DFT results

rev-vdW-DF2 gives an ordered monolayer of the carboxylic acid C7HF5O2 (R-COOH → RCOO* + ½ H2, R = pentafluorophenyl) on unmodified rhodium (111) (3.22 molecules per nm², 2 per cell) an average number of molecule–surface bonds of 2 per molecule and a mean O_ads–Rh_surf bond length of 2.08 Å.
rev-vdW-DF2 gives an ordered monolayer of the thiol C4H10S (R-SH → RS* + H*, R = butyl, H* on a surface anion) on pristine (-111) facet of monoclinic-phase ZrO2 (4.51 molecules per nm², 2 per cell) (remark: protons moved, so the layer isn't quite the equation's product) an average number of molecule–surface bonds of 1.5 per molecule.
rev-vdW-DF2 gives an ordered monolayer of the carboxylic acid C7H6O2 (R-COOH → RCOO* + H*, R = phenyl, H* on a surface anion) on bare AlN(10-10) surface (3.24 molecules per nm², 1 per cell) an average number of molecule–surface bonds of 2 per molecule and a mean O_ads–Al_surf bond length of 1.88 Å.
rev-vdW-DF2 gives an ordered monolayer of the silanetriol C2H8O3Si (O-H* + R-Si(OH)3 → O-Si(OH)2R* + H2O, R = ethyl) on 4H-SiC(0001) slab whose top Si atoms each carry one OH (3.49 molecules per nm², 2 per cell) (remark: on the hexagonally stacked one of this polytype's two terraces; the silanes aren't cross-linked) an average number of molecule–surface bonds of 1 per molecule and a mean Si_ads–O_surf bond length of 1.67 Å.
rev-vdW-DF2 predicts that an ordered monolayer of the carboxylic acid C8H8O2 (R-COOH → RCOO* + ½ H2, R = benzyl) on unmodified copper (111) (3.64 molecules per nm², 1 per cell) has an average number of molecule–surface bonds of 2 per molecule and a mean O_ads–Cu_surf bond length of 2.00 Å.
rev-vdW-DF2 gives an ordered monolayer of the amine C6H7N (R-NH2 → RNH2*, R = phenyl) on bare RuAl(110) surface (3.99 molecules per nm², 2 per cell) (remark: r2SCAN+rVV10's magnetism here may be an artefact) an average number of molecule–surface bonds of 2 per molecule, a mean N_ads–Ru_surf bond length of 2.27 Å and a mean C_ads–Ru_surf bond length of 2.30 Å.
rev-vdW-DF2 predicts that an ordered monolayer of the thiol C6H6S (R-SH → RS* + ½ H2, R = phenyl) on bare Re(0001) (3.81 molecules per nm², 2 per cell) (remark: a ring has leant over, and binds through its carbons) has an average number of molecule–surface bonds of 5.5 per molecule, a mean C_ads–Re_surf bond length of 2.43 Å and a mean S_ads–Re_surf bond length of 2.52 Å.
rev-vdW-DF2 predicts that an ordered monolayer of the thiol C2H6S (R-SH → RS* + ½ H2, R = ethyl) on bare NiAl(110) surface (3.46 molecules per nm², 2 per cell) has an average number of molecule–surface bonds of 3 per molecule, a mean S_ads–Ni_surf bond length of 2.26 Å and a mean S_ads–Al_surf bond length of 2.43 Å.
rev-vdW-DF2 gives an ordered monolayer of the alkene C9H10 (Ge-H* + R-CH=CH2 → Ge-CH2CH2R*, R = benzyl) on H/Ge(100)-(2×1) (1 H on each dimer atom) (3.13 molecules per nm², 2 per cell) an average number of molecule–surface bonds of 1 per molecule and a mean C_ads–Ge_surf bond length of 2.00 Å.
rev-vdW-DF2 gives an ordered monolayer of the phosphonic acid C11H25O3P (R-PO(OH)2 → RPO3H* + ½ H2, R = undecyl) on unmodified molybdenum (110) (3.58 molecules per nm², 1 per cell) an average number of molecule–surface bonds of 3 per molecule.